{"compound": "ordered Cs0.2K0.8Cl", "space_group": "Immm", "method": "HSE06", "calculated band gap [eV]": 6.30}
{"compound": "Bi4 In1 Se7", "space_group": "P-3m1", "method": "r2SCAN+rVV10", "interband ε2 (3 eV)": 29, "interband ε2 (5 eV)": 4.6}
{"compound": "CeAgOTe", "space_group": "P4/nmm", "method": "r2SCAN", "volume [Å³ per atom]": 21.9}
{"compound": "KAgCdS2", "space_group": "P2/c", "method": "r2SCAN + spin-orbit coupling", "valence spin splitting [meV]": 0.00, "valence spin splitting coefficient α [eV Å]": 0.00, "conduction spin splitting [meV]": 0.00, "conduction spin splitting coefficient α [eV Å]": 0.00}
{"compound": "SrZrN2", "space_group": "P4/nmm", "method": "r2SCAN", "elastic constant (C11) [GPa]": 151, "elastic constant (C12) [GPa]": 126, "elastic constant (C13) [GPa]": 80.8, "elastic constant (C33) [GPa]": 170, "elastic constant (C44) [GPa]": 50.9, "elastic constant (C66) [GPa]": 100}
{"compound": "Al1 B1 Cs1 H1 O9 P2", "space_group": "P2_1/c", "method": "r2SCAN shifted to the HSE06 gap", "refractive index at long wavelengths": 1.57, "electronic permittivity": 2.48, "refractive index at 589 nm": 1.58, "birefringence at long wavelengths": 0.010, "birefringence at 589 nm": 0.010, "Abbe number": 91}
{"compound": "Na1 O6 Sr3 Ta1", "space_group": "R-3c", "method": "r2SCAN", "elastic constant (C11) [GPa]": 177, "elastic constant (C12) [GPa]": 76.1, "elastic constant (C13) [GPa]": 52.7, "elastic constant (C33) [GPa]": 198, "elastic constant (C44) [GPa]": 58.7, "elastic constant (C14) [GPa]": 0.5}
{"compound": "At1 Fr3 O4", "space_group": "Imm2", "method": "r2SCAN+rVV10", "nearest neighbours (O–At) [Å]": 1.94, "nearest neighbours (Fr–O) [Å]": 2.78}
{"compound": "Sr3Ta5O15", "space_group": "P4/mbm", "method": "r2SCAN", "nearest neighbours (Ta–O) [Å]": 1.97, "nearest neighbours (Sr–O) [Å]": 2.71}
{"compound": "Cs3PmU2S6", "space_group": "C2/m", "method": "r2SCAN+rVV10", "remark": "4f levels left out", "calculated band gap [eV]": 0.00}
{"compound": "Bi1 Sb3 Se6", "space_group": "P2_1/m", "method": "r2SCAN+rVV10", "hole mass (along b) [m_e]": 0.47, "hole mass (at 3° from a) [m_e]": 0.63, "hole mass (at 3° from the normal to the ab plane) [m_e]": 2.0}
{"compound": "ordered Ba0.5Sr0.5CO3", "space_group": "C2/c", "method": "r2SCAN", "mean Bader charge (Ba) [e]": 1.68, "mean Bader charge (Sr) [e]": 1.70, "mean Bader charge (C) [e]": 2.34, "mean Bader charge (O) [e]": -1.34}
{"compound": "Ag1 In1 Zn1 Zr1", "space_group": "Pmmm", "method": "r2SCAN", "shear modulus [GPa]": 38.2, "Young's modulus [GPa]": 102, "Poisson ratio": 0.33, "density [g/cm³]": 8.25, "hydrostatic bulk modulus [GPa]": 99.2, "universal anisotropy index": 3.1}
{"compound": "Ce1 Ir3", "space_group": "P6_3/mmc", "method": "r2SCAN", "formation energy [eV per atom]": -0.66}
{"compound": "Ra2LuNbO6", "space_group": "Fm-3m", "method": "r2SCAN", "calculated band gap [eV]": 3.45}
{"compound": "Tb2ErN3", "space_group": "P-3m1", "method": "r2SCAN", "formation energy [eV per atom]": -1.98}
{"compound": "S4 Sn1 Te1", "space_group": "P2/m", "method": "r2SCAN+rVV10", "field gradient Vzz (Sn) [×10²¹ V/m²]": 1.22, "field gradient's asymmetry (Sn)": 0.39, "field gradient Vzz (Te) [×10²¹ V/m²]": 2.04, "field gradient's asymmetry (Te)": 0.95}
{"compound": "Hf3 In1 Mn2", "space_group": "P4/mmm", "method": "r2SCAN", "shear modulus [GPa]": 71.5, "Young's modulus [GPa]": 184, "Poisson ratio": 0.28, "density [g/cm³]": 11.9, "hydrostatic bulk modulus [GPa]": 141, "universal anisotropy index": 0.23}
{"compound": "Ag5 In1 Y6", "space_group": "Cmmm", "method": "r2SCAN", "width of hyperbolic range [eV]": 0.00, "mean interband ε2 from 800 to 2500 nm": 30}
{"compound": "TiAl3C3", "space_group": "P63/mmc", "method": "r2SCAN", "plasma frequency [eV]": 3.75, "rms Fermi velocity [×10⁵ m/s]": 5.40, "resistivity times mean free path [×10⁻¹⁶ Ω m²]": 19.3, "lowest plasma frequency [eV]": 0.69, "highest plasma frequency [eV]": 4.57, "resistivity times mean free path along best axis [×10⁻¹⁶ Ω m²]": 13.0}
{"compound": "Ag6 Se2 Te1", "space_group": "C2/c", "method": "HSE06", "calculated band gap [eV]": 0.00}
{"compound": "Ga1 Pd2 Sb1", "space_group": "P2_1/c", "method": "r2SCAN", "plasma frequency [eV]": 3.75, "rms Fermi velocity [×10⁵ m/s]": 5.79, "resistivity times mean free path [×10⁻¹⁶ Ω m²]": 21.4, "lowest plasma frequency [eV]": 3.07, "highest plasma frequency [eV]": 4.23, "resistivity times mean free path along best axis [×10⁻¹⁶ Ω m²]": 16.6}
{"compound": "δ-tantalum nitride", "method": "r2SCAN", "remark": "metallic, and in good metals electrons carry most of the heat", "bulk over shear modulus": 3.03, "longitudinal sound speed [km/s]": 5.78, "transverse sound speed [km/s]": 2.77, "mean sound speed [km/s]": 3.11, "Debye temperature [K]": 422, "minimum lattice thermal conductivity [W/(m K)]": 1.3}
{"compound": "WPd5Ag2", "space_group": "I4/mmm", "method": "r2SCAN", "mean Bader charge (W) [e]": 1.17, "mean Bader charge (Pd) [e]": -0.26, "mean Bader charge (Ag) [e]": 0.06}